First-principles data

| Formula | Symmetry | System | Functional | Remark | Result |
|---|---|---|---|---|---|
| HfTaNb2C4 | C2/m | - | DFT (PBEsol) | - | N(E) within ~0.2 eV of EF 0.313 states/eV per atom |
| Nb4Te3 | R-3m | on the lattice of Bi4Te3 | rVV10 | doubtful | N(E) within ~0.2 eV of EF 0.867 states/eV per atom |
| ScGe2GaTe5 | #156 | - | DFT-LDA | - | N(E) within ~0.2 eV of EF 0.335 states/eV per atom |
| Mn2PtNi | #47 | - | r2SCAN meta-GGA | doubtful | N(E) within ~0.2 eV of EF 1.287 states/eV per atom; avg. Fermi velocity vF 2.194 10⁵ m/s |